Task: estimate the DD-RSH-CAM result for Cd_Dy in cubic dysprosium(III) oxide (Dy₂O₃) [#206] (at the 8a Wyckoff position with 6 O nearest neighbours, average distance 2.28 Å) (remark: a charge may not be stable; the host's gap may be too wide; this method missed its lab check; 4f levels left out).
Answer: (-1/-3) charge transition level above the VBM 6.52 eV and (-1/-3) charge transition level below the CBM 0.21 eV

Task: estimate the DD-RSH-CAM result for Crᵢ in magnesia (MgO) (remark: a lower state may be missing; less sure for a partly filled d or f shell; a charge may not be stable; the carriers may be the host's own; the host's gap may be too wide; the guest may have taken a host atom's site; this method missed its lab check).
Answer: (+4/+3) charge transition level above the VBM 0.07 eV and (+4/+3) charge transition level below the CBM 8.46 eV

Q: What does HISS give for the C_Si–Pt_Si complex in elemental silicon (Si) (total magnetization (μB): 0 for q = 0, 1 for q = -1) (remark: this method missed its lab check)?
A: The acceptor ionization energy (0/-1) is 1.12 eV and the (0/-1) charge transition level below the CBM is 0.31 eV.

Task: estimate the HSE06 result for Mo_Ti in rhombohedral barium titanium oxide (remark: a charge may not be stable; less sure for a partly filled d or f shell; the carriers may be the host's own; the host's gap is unsure).
Answer: (-1/-2) charge transition level above the VBM 3.46 eV and (-1/-2) charge transition level below the CBM 0.70 eV

Q: What does r²SCAN+rVV10 on r²SCAN geometries give for an extra Au atom in organosilicate glass (SiCOH) with one methyl group to each Si (mean over cells' lowest sites) (remark: not checked against measurements; the glass is a bond-switching model; inside a band)?
A: The (+2/+1) charge transition level above the VBM is -0.66 eV.

Task: estimate the r²SCAN with HSE06 band edges result for vanadium incorporated on the Ga sublattice in luzonite-type Ga₃AlAs₄ (atomically ordered alloy) (remark: less sure for a partly filled d or f shell; this method missed its lab check).
Answer: acceptor ionization energy (0/-1) 1.45 eV and (0/-1) charge transition level below the CBM 0.22 eV

Q: What does HSE06 give for Te_O in bixbyite indium sesquioxide (spin magnetic moments of 1 and 0 μB in charge states +3 and +2, respectively, metastable in charge state +2) (remark: it has rearranged away from the named sites; one charge is never the lowest (negative U))?
A: The (+3/+2) charge transition level above the VBM is 1.70 eV and the (+3/+2) charge transition level below the CBM is 0.91 eV.

Task: estimate the DD-RSH-CAM result for Pt_Hf in hafnium zirconate (HfZrO₄) [#4] (atomically ordered alloy) (remark: spin-orbit coupling matters here, and is left out; less sure for a partly filled d or f shell).
Answer: (+1/0) charge transition level above the VBM 1.79 eV, donor ionization energy (+1/0) 4.93 eV, acceptor ionization energy (0/-1) 3.40 eV, (0/-1) charge transition level below the CBM 3.32 eV, (-1/-2) charge transition level above the VBM 3.67 eV and (-1/-2) charge transition level below the CBM 3.06 eV

Task: estimate the HSE06 result for Si_Y in cubic yttrium(III) oxide (Y site in a shell of 6 O, mean radius 2.28 Å, charge states 0 and -1 with net moments of 1 μB and 0 μB respectively, the 0 state being metastable) (remark: it has rearranged away from the named sites; one charge is never the lowest (negative U)).
Answer: acceptor ionization energy (0/-1) 3.75 eV and (0/-1) charge transition level below the CBM 1.91 eV

Task: estimate the r2SCAN result for Be on Ga's site next to Ca on Ga's site in beta-Ga2O3 [C2/m] (in its lowest form at each charge) (remark: not checked against measurements).
Answer: acceptor ionization energy (0/-1) 0.45 eV, rate of change with pressure of ET − EV for the (0/-1) level -15 meV/GPa and pressure coefficient of EC − ε(0/-1) 60 meV/GPa

Q: What does HISS give for Ti on Si's site next to interstitial H in beta-Si3N4 [P63/m] (net spin 1 μB at charge 0 and 0 μB at charge -1, in a metastable form at charge -1) (remark: a lower electronic state was found; this method missed its lab check)?
A: The acceptor ionization energy (0/-1) is 5.66 eV and the (0/-1) charge transition level below the CBM is 0.97 eV.

Q: What does HSE06 on r²SCAN geometries give for rhodium interstitial in amorphous Si₄O₅N₂ (averaged over the lowest-energy site in each cell) (remark: not checked against measurements; a learned potential made the glass)?
A: The (+1/0) charge transition level above the VBM is 1.99 eV and the acceptor ionization energy (0/-1) is 3.48 eV.

Task: estimate the G₀W₀@r²SCAN + r²SCAN+rVV10 relaxation energies result for Pt_Al in cubic Al4 As1 Sb3 [#215] (atomically ordered alloy) (remark: spin-orbit coupling matters here, and is left out; less sure for a partly filled d or f shell; not converged with the cell's size; not checked against measurements).
Answer: (+1/0) charge transition level above the VBM 0.47 eV

Task: estimate the G₀W₀@r²SCAN + r²SCAN relaxation energies result for Hf on Zn's site in Zn4SeS3 [P-43m] (an ordered alloy) (remark: spin-orbit coupling matters here, and is left out; less sure for a partly filled d or f shell; the host's gap may be too narrow; not converged with the cell's size; not checked against measurements).
Answer: (+2/+1) charge transition level above the VBM 2.39 eV and (+1/0) charge transition level above the VBM 2.73 eV

Task: estimate the DD-r²SCAN result for the C_B–O_N complex in cubic boron nitride (BN) [#216] (most stable configuration of each charge state) (remark: not checked against measurements).
Answer: (+1/0) charge transition level above the VBM 4.78 eV, rate of change with pressure of ET − EV for the (+1/0) level 3 meV/GPa and pressure coefficient of EC − ε(+1/0) 1 meV/GPa

Task: estimate the HSE06 on r²SCAN geometries result for an extra Ni atom in amorphous Si2N2O (mean over cells' lowest sites) (remark: not checked against measurements; a learned potential made the glass; the guest binds to a flaw of the glass in some cells; this method may prefer other sites).
Answer: acceptor ionization energy (0/-1) 3.03 eV

Q: What does DD-r²SCAN give for the C_O–La_Hf complex in m-hafnium dioxide (O site in a shell of 4 Hf, mean radius 2.20 Å, charge states -1 and -2 with net moments of 0 μB and 1 μB respectively, the -1 state being metastable) (remark: a lower electronic state was found)?
A: The (-1/-2) charge transition level above the VBM is 2.99 eV and the (-1/-2) charge transition level below the CBM is 3.59 eV.

Task: estimate the r²SCAN+rVV10 with HSE06 band edges result for Ti_Sb in monoclinic Bi1 Sb1 Te3 [#10] (atomically ordered alloy) (remark: an unsure finite-size correction; spin-orbit coupling matters here, and is left out; less sure for a partly filled d or f shell; this method missed its lab check).
Answer: (+1/0) charge transition level above the VBM 0.37 eV and donor ionization energy (+1/0) 0.24 eV

Q: What does r²SCAN with HSE06 band edges give for Ag_Nb in ferroelectric LN (remark: less sure for a partly filled d or f shell; an unsure finite-size correction; the carriers may be the host's own; a charge may not be stable; the host's gap is unsure)?
A: The (+6/+4) charge transition level above the VBM is 0.47 eV and the (+6/+4) charge transition level below the CBM is 4.56 eV.

Task: estimate the HISS result for Y_Si in 4H-carborundum [#186] (k configuration on the Si sublattice, M(q = 0) = 1 μ_B, M(q = -1) = 0 μ_B) (remark: this method missed its lab check).
Answer: acceptor ionization energy (0/-1) 1.05 eV and (0/-1) charge transition level below the CBM 2.63 eV

Task: estimate the DD-RSH-CAM result for Znᵢ in tetragonal Al1 Ga1 Sb2 [#115] (atomically ordered alloy) (remark: a lower state may be missing; spin-orbit coupling matters here, and is left out; this method missed its lab check).
Answer: (+1/0) charge transition level above the VBM 0.98 eV and donor ionization energy (+1/0) 0.18 eV

Q: What does r²SCAN with HSE06 band edges give for Ag_B in cubic boron monoarsenide (remark: less sure for a partly filled d or f shell)?
A: The acceptor ionization energy (0/-1) is 0.95 eV and the (0/-1) charge transition level below the CBM is 0.88 eV.

Q: What does HISS give for Co_Al in aluminium nitride (AlN) (total magnetization (μB): 3 for q = -1, 2 for q = -2) (remark: this method missed its lab check)?
A: The (-1/-2) charge transition level above the VBM is 6.07 eV and the (-1/-2) charge transition level below the CBM is 0.54 eV.

Q: What does HISS give for Ag on Zr's site in monoclinic ZrO2 [P21/c] (net spin 0 μB at charge +1 and 1 μB at charge 0) (remark: the same atoms are lower as another defect; the spin is unsure; one charge is never the lowest (negative U); this method missed its lab check)?
A: The (+1/0) charge transition level above the VBM is 2.17 eV and the donor ionization energy (+1/0) is 3.97 eV.

Task: estimate the HSEsol result for the C_O–Cuᵢ complex in low quartz (silicon dioxide) (most stable configuration of each charge state) (remark: the spin is unsure; not checked against measurements).
Answer: (+1/0) charge transition level above the VBM 3.11 eV, rate of change with pressure of ET − EV for the (+1/0) level 56 meV/GPa and pressure coefficient of EC − ε(+1/0) 48 meV/GPa

Q: What does r²SCAN with HSE06 band edges give for Mnᵢ in hexagonal lanthanum(III) oxide [#164] (remark: a lower state may be missing; less sure for a partly filled d or f shell; r2SCAN misplaces the host's 4f levels; the host's gap may be too narrow)?
A: The (-1/-2) charge transition level above the VBM is 4.71 eV, the (-1/-2) charge transition level below the CBM is 0.57 eV, the (-2/-4) charge transition level above the VBM is 4.89 eV and the (-2/-4) charge transition level below the CBM is 0.39 eV.

Q: What does r²SCAN with HSE06 band edges give for Pt_Ta in orthorhombic tritantalum pentanitride (Ta₃N₅) [#63] (site 8f (6 × N, mean bond length 2.09 Å)) (remark: spin-orbit coupling matters here, and is left out; less sure for a partly filled d or f shell)?
A: The (+3/-1) charge transition level above the VBM is 0.93 eV and the (+3/-1) charge transition level below the CBM is 1.34 eV.

Task: estimate the DD-RSH-CAM result for Er on Mo's site in 3R-MoS2 [R3m] (remark: the carriers may be the host's own; this method missed its lab check; 4f levels left out).
Answer: (-1/-2) charge transition level above the VBM 0.66 eV and (-1/-2) charge transition level below the CBM 0.66 eV

Measurements on Al2O3 (sapphire, R-3c) find a defect level above the valence band of 0.7 eV (single crystal, for Mg, 220 to 300 K, acceptor, thermal energy to free trapped hole, compensated crystals after UV excitation, thermal recombination kinetics).
Task: estimate the r2SCAN result for Mg_Al in corundum (aluminium oxide) (total magnetization (μB): 1 for q = 0, 0 for q = -1) (remark: depends on the cell's size; this method missed its lab check).
Answer: acceptor ionization energy (0/-1) 0.20 eV and (0/-1) charge transition level below the CBM 6.95 eV

Task: estimate the HSE06 result for Kᵢ in tetragonal Mg1 Se2 Zn1 [#115] (atomically ordered alloy) (remark: the carriers may be the host's own; a lower state may be missing; the host's gap may be too narrow; this method missed its lab check).
Answer: (+1/0) charge transition level above the VBM 2.67 eV and donor ionization energy (+1/0) 0.27 eV

Task: estimate the rev-vdW-DF2 result for Cl_ads on the Se surface of free-standing monolayer 2H-MoSSe (Janus) (remark: such values missed their lab check).
Answer: (+1/0) charge transition level above the VBM -0.21 eV, donor ionization energy (+1/0) 1.82 eV, (+1/0) transition level referenced to vacuum -6.07 eV, acceptor ionization energy (0/-1) 0.57 eV, (0/-1) charge transition level below the CBM 1.05 eV and (0/-1) transition level referenced to vacuum -5.29 eV

Task: estimate the r2SCAN result for P_Si in zircon (ZrSiO₄) (total magnetization (μB): 0 for q = +1, 1 for q = 0) (remark: one charge is never the lowest (negative U); this method missed its lab check).
Answer: (+1/0) charge transition level above the VBM 5.07 eV and donor ionization energy (+1/0) 0.17 eV